Computed values

ordered Hg0.5Zn0.5Te [P-4m2] | r2SCAN+rVV10 | second-order elastic constant C11 76.1 GPa | second-order elastic constant C12 25.8 GPa | second-order elastic constant C13 40.4 GPa | second-order elastic constant C33 62.9 GPa | second-order elastic constant C44 24.5 GPa | second-order elastic constant C66 11.0 GPa
Sr3LaBi4Cu2O12 [P1] | r2SCAN+U+rVV10 | avg. Bader charge (Sr) 1.61 e | avg. Bader charge (La) 2.12 e | avg. Bader charge (Bi) 1.56 e | avg. Bader charge (Cu) 1.14 e | avg. Bader charge (O) -1.29 e